With r2SCAN+rVV10, we obtain for orthorhombic Hg4 S1 Te3 [Pmn2₁] a formation energy of -0.16 eV/atom.